PET-OMat-S (machine-learned potential) predicts that Fe_{Ni} in fluorite-type NiSi₂ (1/16 substitution) has a substitution energy of -0.71 eV. GGA-PBE gives neutral Cᵢ in LuNi₂B₂C in #139 (30-atom host supercell) a density of states within about 0.4 eV of the Fermi level of 0.365 states/eV per atom.